DFT results

Q: What does B3PW91 give for YSc2AlInN5 [Cm] (remark: doubtful: it includes the strain energy of another functional's geometry)?
A: The mixing enthalpy with respect to Cm YSc2In2N5 and Cm YSc2Al2N5 is 19.15 meV atom⁻¹.